DFT results

With ωB97M-V/SMD//B3LYP-D4, we obtain for TS1 for Ga–N bond cleavage in GaCl2(H2O)-NHGa(OH)2(H2O) (GaN cluster model) by aqueous HF2⁻ (3 further explicit waters, etchant at 1 mol/L, a path on which the metal first binds the new group; at this point: Ga-F forms) a Ga–N(leaving group) Wiberg bond index of 0.54, an intrinsic atomic orbital (IAO) charge on the Ga center of 1.03 e, a leaving-nitrogen IAO charge of -0.94 e and a WBI(Ga–F, forming) of 0.11.

With ωB97M-V/SMD//B3LYP-D4, we obtain for the second transition state in the aqueous cleavage of the Ga-N bond of GaCl2(H2O)-NHGa(OH)2(H2O) (a cluster model of GaN) by H3PO4 (3 further explicit waters, etchant at 1 mol/L, a path on which the metal first binds the new group; at this point: Ga-N breaks) a Ga–N(leaving group) Wiberg bond index of 0.11, an intrinsic atomic orbital (IAO) charge on the Ga center of 1.03 e and a leaving-nitrogen IAO charge of -0.99 e.